Calculated properties

Calculations on LiLa2Ni4Si3 [P-4m2] with DFT (r2SCAN) yield a resistivity times mean free path along worst axis of 24.2 ×10⁻¹⁶ Ω m². Calculations on Al2Ga9Zn [P4/mmm] with DFT (r2SCAN) yield a resistivity times mean free path along worst axis of 6.49 ×10⁻¹⁶ Ω m². Calculations on La6Co3In [P21/m] with DFT (r2SCAN) yield a resistivity times mean free path along worst axis of 73.4 ×10⁻¹⁶ Ω m². Calculations on AlAg2BaTe4 [I-42m] with r2SCAN+rVV10 yield a resistivity times mean free path along worst axis of 69.0 ×10⁻¹⁶ Ω m². Calculations on Co2Ti3Zr [Cmcm] with DFT (r2SCAN) yield a resistivity times mean free path along worst axis of 21.5 ×10⁻¹⁶ Ω m² and a spin polarisation of current of 12 %. With DFT (r2SCAN), we obtain for Sc5Ga3 [C2/m] a resistivity times mean free path along worst axis of 56.5 ×10⁻¹⁶ Ω m² and a spin polarisation of current of 7 %. Calculations on W2Be17 [R-3m] with DFT (r2SCAN) yield a resistivity times mean free path along worst axis of 15.9 ×10⁻¹⁶ Ω m². With DFT (r2SCAN), we obtain for Pt2Pd5Mn2 [P-1] a resistivity times mean free path along worst axis of 17.7 ×10⁻¹⁶ Ω m². Calculations on Mg15In4Al [P4/mmm] with DFT (r2SCAN) yield a resistivity times mean free path along worst axis of 11.2 ×10⁻¹⁶ Ω m². With DFT (r2SCAN), we obtain for Zn4Co [I4/m] a resistivity times mean free path along worst axis of 21.9 ×10⁻¹⁶ Ω m² and a spin polarisation of current of 99 %. With DFT (r2SCAN), we obtain for Ru3P2 [P-3m1] a resistivity times mean free path along worst axis of 13.3 ×10⁻¹⁶ Ω m². Calculations on Y2RhPt [P4/mmm] with DFT (r2SCAN) yield a resistivity times mean free path along worst axis of 11.2 ×10⁻¹⁶ Ω m².